DFT results

Crystal  Symmetry  System  Method  Remark  Result
V_O + F near the interface of a-Al2O3 on a-InGaZnO4  -  6.6 Å deep in a-InGaZnO4, measured from interface 2  r2SCAN meta-GGA  one site in one model; includes a wider rearrangement of the stack; not checked against measurements  Eb(F) at constant q = +1 (vs. free F atom, Eb > 0 means bound) 5.47 eV
the gas-phase reaction Se(OH)2 → Se(OH) + OH  -  -  PBE0-D3(BJ)  -  d_reactant(Se-O), leaving ligand 1.783 Å; total WMBO to the leaving ligand 0.90; inverse compliance constant of the breaking bond 369 N/m; Bader fragment charge of the leaving ligand before dissociation -0.49 e; unrelaxed electronic dissociation energy 294 kJ mol⁻¹
gas-phase reaction Zr(NMe2)3(O2CH) → ZrH(NMe2)3 + CO2  -  -  PBE0-D3(BJ)  -  imaginary frequency of the transition state (absolute value) 184 cm⁻¹; interatomic distance between carbon and hydrogen in the transition state, for the bond that breaks 2.010 Å; interatomic distance between zirconium and oxygen in the transition state, for the bond that breaks 2.597 Å; Zr···H separation in the TS structure for the nascent bond 1.940 Å
model SiOCH: methylated a-SiO2, 2.8 Si-CH3 nm⁻², 1.4 OH nm⁻²  -  NH3 adsorbed on a full inhibitor layer of (dimethylamino)trimethylsilane (bound by SiMe3(NMe2) + H* → SiC3H9* + C2H7N; 0.7 per nm²), 1.45 nm² periodic slab, gas held at 10 Pa  transition-state theory on rev-vdW-DF2//r²SCAN+rVV10  r2SCAN+rVV10 missed its lab check on layers' densities and losses; one patch of a glass that a learned potential made; the slab may have a lower form  log10 of the equilibrium site occupancy (fraction of sites) by the intact molecule at 250 °C, neglecting reactions -7.0
α-Si3N4  P31c, #159  substitutional S impurity at the N site, at the 6c position, 3 × Si at ⟨d⟩ = 1.73 Å  DD-RSH-CAM  this method missed its lab check  most positive stable charge 1 e
clean monoclinic HfO2(-111) surface  -  surface O atom (bonded to 3 Hf, and to Hf of the adsorbate; 0.4 Å below the adsorbate-free surface's top heavy atom; one of 2 alike) beside the adsorbed product of the step HfCp(NMe2)3 → Hf(C5H5)(NMe2)2* + NMe2*, surface concentration Γ = 0.76 nm⁻²  r²SCAN+rVV10  the product may have lower forms  smallest bond length d(O–Hf) 2.20 Å; maximum bond distance r_max(O–Hf) 2.37 Å; length of the O-Hf bond to the adsorbed species 2.29 Å
wurtzite GaN with Zn on 2.08% of the cation sites and O on 2.08% of the anion sites  -  stress-free, one quasi-random Ga47ZnN47O cell  DFT-LDA  not checked against measurements  kt² 1.7 %
Ti3AlC(001)/a-HfO2/Ti3AlC(001) MIM structure  -  model's 8 Ti atoms bonded to four Al, one C and one O in the electrode in a stack  PBEsol on r²SCAN geometries  atoms' shifts narrowly missed their lab check; one small model of the interface; the stack's own moments are left out  mean Ti 2p binding energy minus its electrode-interior mean in the initial-state picture 0.41 eV; minimum initial-state contribution to the Ti 2p binding-energy shift, measured from the mean line inside the electrode 0.10 eV; highest initial-state Ti 2p chemical shift referenced to the mean peak position inside the electrode 0.66 eV
bare RuAl(110)  -  Si atom (bonded to 2 Cl, and to 2 Ru of the surface) of intact adsorbed SiCl2, coverage 1.00 per nm²  r²SCAN on r²SCAN+rVV10 geometries  at best metastable, as a reacted form is lower  initial-state Bader charge of Si (no core hole) 1.58 e; atoms-in-molecules (AIM) charge on Si with the core vacancy present and its charge counted 0.65 e; Bader electron gain ΔN of the adsorbate in response to core ionization (overestimates the transferred charge) 1.50
aqueous Ga-O scission with HF2⁻ as the etching species (Ga(OH)2(H2O)-OGa(OH)2(H2O) cluster for Ga2O3)  -  3 additional explicit water molecules, 1 M etchant, pathway in which the metal first binds the incoming group  PBE0-D3(BJ)/SMD//B3LYP-D4  this method missed its lab check; includes the metal's uptake of water; the metal may hold too few waters; forms with a further bridge, which can be much lower, were left out  Gibbs free energy of the reactant complex relative to the separated reactants at 25 °C 1.1 kJ mol⁻¹; ΔG for forming the first intermediate, with the bond unbroken and a new non-water ligand on the metal, from the separate reactants at 25 °C -14.5 kJ mol⁻¹; ΔG of the second intermediate vs. separated reactants (bond intact, new ligand other than H2O on the metal, 25 °C) -29.6 kJ mol⁻¹; Gibbs free energy change from the separated reactants to the product complex at 25 °C -19.4 kJ mol⁻¹
polar orthorhombic (Pca21) Hf0.5Zr0.5O2 with Ce on 18.8% of the cation sites  -  unstressed, one Hf13Zr13Ce6O64 SQS, uniform polarization inversion, polar → tetragonal → reversed polar  r2SCAN meta-GGA  the same calculation in r2SCAN+rVV10 missed its lab check; real films switch at far lower fields  intrinsic coercive field from the maximum slope of the switching path, forward 7.0 MV/cm; ideal coercive field from the steepest point of the switching energy profile, backward 6.6 MV/cm
WHCl4 + Cl⁺ + 2e⁻ channel in the electron ionization of gas-phase WHCl5  -  -  ωB97M-V//ωB97X-D3(BJ)  not checked against measurements  thermochemical threshold Eth(0 K) 15.04 eV